{"formula": "OH-terminated amorphous HfO2 (6.7 OH nm⁻²)", "case": "tetrakis(dimethylamido)hafnium adsorbed on a full inhibitor layer of HCOOH (bound by HCOOH + OH* → CHO2* + H2O; 6.7 per nm²), less one molecule per cell,, cell footprint 1.19 nm²", "xc": "transition-state theory on optB88-vdW//r2SCAN+rVV10", "remark": "not checked against measurements; one patch of a glass that a learned potential made; with estimated vibrations", "Arrhenius parameter E_a of molecular desorption at 250 °C [eV]": 1.29, "log10 of the rate coefficient for molecular desorption in s⁻¹ at 150 °C": 8.4, "log10 of the rate coefficient for molecular desorption in s⁻¹ at 250 °C": 11.3}
{"formula": "clean Mo(110)", "case": "MoCl5 adsorbed on a full inhibitor layer of hexanethiol (bound by HexSH → C6H13S* + ½ H2; 5.9 per nm²), less one molecule per cell,, cell footprint 1.54 nm²", "xc": "transition-state theory on optB88-vdW//r2SCAN+rVV10", "remark": "not checked against measurements; it binds more strongly between the inhibitors; the adsorbed precursor is ionized, so this holds only at about one per cell; the reference layer relaxed to a lower form; with estimated vibrations", "Arrhenius parameter E_a of molecular desorption at 400 °C [eV]": 1.52, "log10 of the rate coefficient for molecular desorption in s⁻¹ at 250 °C": 2.1, "log10 of the rate coefficient for molecular desorption in s⁻¹ at 400 °C": 5.5, "log10 of the rate coefficient for molecular desorption in s⁻¹ at 550 °C": 7.5}
{"formula": "native oxide of Co metal (wurtzite CoO(0001) model, 5.7 bridging OH groups per nm²)", "case": "MoO2Cl2 adsorbed on a full inhibitor layer of aniline (bound by aniline + OH* → C6H6N* + H2O; 3.6 per nm²), less one molecule per cell,, cell footprint 1.40 nm²", "xc": "transition-state theory on optB88-vdW//r2SCAN+rVV10", "remark": "not checked against measurements; this method nearly closes the oxide's gap; with estimated vibrations", "Arrhenius parameter E_a of molecular desorption at 400 °C [eV]": 2.11, "log10 of the rate coefficient for molecular desorption in s⁻¹ at 250 °C": -2.6, "log10 of the rate coefficient for molecular desorption in s⁻¹ at 400 °C": 1.9, "log10 of the rate coefficient for molecular desorption in s⁻¹ at 550 °C": 4.8}
{"formula": "clean Ru(0001)", "case": "TaCl5 adsorbed on a full inhibitor layer of butanethiol (bound by BuSH → C4H9S* + ½ H2; 5.7 per nm²), cell footprint 1.57 nm²", "xc": "transition-state theory on optB88-vdW//r2SCAN+rVV10", "remark": "not checked against measurements; with estimated vibrations", "Arrhenius parameter E_a of molecular desorption at 400 °C [eV]": 0.66, "log10 of the rate coefficient for molecular desorption in s⁻¹ at 250 °C": 10.3, "log10 of the rate coefficient for molecular desorption in s⁻¹ at 400 °C": 11.8, "log10 of the rate coefficient for molecular desorption in s⁻¹ at 550 °C": 12.6}
{"formula": "OH-terminated amorphous SiO2 (4.1 OH nm⁻²)", "case": "(cyclopentadienyl)tris(dimethylamido)hafnium adsorbed on a full inhibitor layer of (dimethylamino)dimethyl(octyl)silane (bound by SiMe2(nOct)(NMe2) + H* → SiC10H23* + C2H7N; 2.8 per nm²), less one molecule per cell,, cell footprint 1.45 nm²", "xc": "transition-state theory on optB88-vdW//r2SCAN+rVV10", "remark": "not checked against measurements; a better pose may have been missed; one patch of a glass that a learned potential made; the reference layer relaxed to a lower form; the slab has a lower form; with estimated vibrations", "Arrhenius parameter E_a of molecular desorption at 250 °C [eV]": 1.11, "log10 of the rate coefficient for molecular desorption in s⁻¹ at 150 °C": 5.9, "log10 of the rate coefficient for molecular desorption in s⁻¹ at 250 °C": 8.5, "log10 of the rate coefficient for molecular desorption in s⁻¹ at 350 °C": 10.2}
{"formula": "bare Cu(111)", "case": "RuO4 adsorbed on a full inhibitor layer of thiophene (bound by thiophene → C4H3S* + ½ H2; 4.7 per nm²), 1.48 nm² cell", "xc": "transition-state theory on rev-vdW-DF2//r2SCAN+rVV10", "remark": "not checked against measurements; it binds more strongly between the inhibitors; the adsorbed precursor is ionized, so this holds only at about one per cell; with estimated vibrations", "Arrhenius parameter E_a of molecular desorption at 250 °C [eV]": 0.72, "log10 of the rate coefficient for molecular desorption in s⁻¹ at 150 °C": 6.8, "log10 of the rate coefficient for molecular desorption in s⁻¹ at 250 °C": 8.4, "log10 of the rate coefficient for molecular desorption in s⁻¹ at 350 °C": 9.5}
{"formula": "bare TiN(100)", "case": "Mo(CO)6 adsorbed on a full inhibitor layer of (dimethylamino)dimethyl(octyl)silane (bound by SiMe2(nOct)(NMe2) → SiC12H28N* + ½ H2; 1.1 per nm²), less one molecule per cell,, 1.78 nm² cell", "xc": "transition-state theory on optB88-vdW//r2SCAN+rVV10", "remark": "not checked against measurements; its electronic state is in doubt; with estimated vibrations", "Arrhenius parameter E_a of molecular desorption at 250 °C [eV]": 1.61, "log10 of the rate coefficient for molecular desorption in s⁻¹ at 150 °C": -0.3, "log10 of the rate coefficient for molecular desorption in s⁻¹ at 250 °C": 3.4, "log10 of the rate coefficient for molecular desorption in s⁻¹ at 350 °C": 5.9}
{"formula": "β-Si3N4(0001) with 6.0 OH and 6.0 NH per nm², carrying the product of O-H* + Ru(EtCp)(NC4H4) → O-Ru(EtCp)* + pyrrole", "case": "H2 adsorbed, cell footprint 1.50 nm²", "xc": "transition-state theory on HSE06-D3(BJ)//r2SCAN+rVV10", "remark": "not checked against measurements; the slab has a lower form", "Arrhenius parameter E_a of molecular desorption at 250 °C [eV]": 0.54, "log10 of the rate coefficient for molecular desorption in s⁻¹ at 150 °C": 8.9, "log10 of the rate coefficient for molecular desorption in s⁻¹ at 250 °C": 10.1, "log10 of the rate coefficient for molecular desorption in s⁻¹ at 350 °C": 10.9, "log10 of the rate coefficient for molecular desorption in s⁻¹ at 450 °C": 11.5}
{"formula": "bare W(110)", "case": "WF6 adsorbed on a full inhibitor layer of bis(dimethylamino)dimethylsilane (bound by SiMe2(NMe2)2 → SiC4H12N* + C2H6N*; 1.3 per nm²), less one molecule per cell,, 1.48 nm² cell", "xc": "transition-state theory on r2SCAN+rVV10", "remark": "not checked against measurements; with estimated vibrations", "Arrhenius parameter E_a of molecular desorption at 400 °C [eV]": 2.89, "log10 A (s⁻¹), molecular desorption, 400 °C": 17.7, "log10 of the rate coefficient for molecular desorption in s⁻¹ at 250 °C": -10.2, "log10 of the rate coefficient for molecular desorption in s⁻¹ at 400 °C": -4.0, "log10 of the rate coefficient for molecular desorption in s⁻¹ at 550 °C": 0.0}
{"formula": "adsorbate-free amorphous Al2O3", "case": "tricarbonyl(trimethylenemethane)ruthenium adsorbed, cell footprint 1.11 nm²", "xc": "transition-state theory on HSE06-D3(BJ)//r2SCAN+rVV10", "remark": "not checked against measurements; one patch of a glass that a learned potential made; the adsorbed molecule has a nearly broken bond", "Arrhenius parameter E_a of molecular desorption at 250 °C [eV]": 1.34, "log10 of the rate coefficient for molecular desorption in s⁻¹ at 150 °C": 2.2, "log10 of the rate coefficient for molecular desorption in s⁻¹ at 250 °C": 5.2, "log10 of the rate coefficient for molecular desorption in s⁻¹ at 350 °C": 7.3, "log10 of the rate coefficient for molecular desorption in s⁻¹ at 450 °C": 8.8}
{"formula": "bare WC(0001), W termination", "case": "MoO2Cl2 adsorbed on a full inhibitor layer of (dimethylamino)trimethylsilane (bound by SiMe3(NMe2) → SiC4H12N* + CH3*; 1.1 per nm²), cell footprint 0.88 nm²", "xc": "transition-state theory on optB88-vdW//r2SCAN+rVV10", "remark": "not checked against measurements; with estimated vibrations", "Arrhenius parameter E_a of molecular desorption at 400 °C [eV]": 3.53, "log10 of the rate coefficient for molecular desorption in s⁻¹ at 250 °C": -15.6, "log10 of the rate coefficient for molecular desorption in s⁻¹ at 400 °C": -8.0, "log10 of the rate coefficient for molecular desorption in s⁻¹ at 550 °C": -3.2}
{"formula": "clean Co(0001)", "case": "dicarbonyl(cyclopentadienyl)cobalt adsorbed, cell footprint 0.84 nm²", "xc": "transition-state theory on rev-vdW-DF2//r2SCAN+rVV10", "remark": "this method missed its lab check on desorption", "Arrhenius parameter E_a of molecular desorption at 250 °C [eV]": 2.51, "log10 of the rate coefficient for molecular desorption in s⁻¹ at 150 °C": -11.1, "log10 of the rate coefficient for molecular desorption in s⁻¹ at 250 °C": -5.3, "log10 of the rate coefficient for molecular desorption in s⁻¹ at 350 °C": -1.5, "log10 of the rate coefficient for molecular desorption in s⁻¹ at 450 °C": 1.3}